* SnPb₃S₃Se (R3m), (112̄0) facet, 4.2-Å-thick slab: PBEsol electron affinity 3.25 eV